DFT results

A sheet of SnGeHf2O6 was studied in CHGNet 0.3.0 (machine-learned potential) (remark: doubtful: the cell and its end members may not have kept one structure), where its ΔE_mix vs. isostructural 2D SnHfO₃ and 2D GeHfO₃ equals -4.258 meV/atom.